{"formula": "tetragonal SrTiO3", "sg": "I4/mcm", "case": "Ni on Ti's site, charge 0, atom: Sr with 12 O at 2.68 to 2.87 Å and 1 Ni at 3.33 Å, 3.3 Å from the defect", "xc": "r²SCAN ΔSCF", "remark": "such values missed their lab check, which had only other elements", "ΔE_B(Sr 3d) relative to the perfect crystal [eV]": -0.08, "initial-state Sr 3d binding-energy shift with respect to the pristine crystal [eV]": -0.07, "final-state relaxation contribution to the Sr 3d BE shift from the perfect-lattice value [eV]": -0.01}
{"formula": "rhombohedral LaAlO3", "sg": "R-3c", "case": "F on O's site next to Sr on La's site, charge 0, atom: Sr with 1 F at 2.54 Å, 11 O at 2.61 to 2.83 Å and 2 Al at 3.22 Å, part of the defect", "xc": "HSE06 ΔSCF on r²SCAN geometries", "remark": "such values missed their lab check, which had only other elements", "Sr 3d core-level binding energy shift relative to substitutional Sr on the La site in charge state -1 [eV]": 0.30}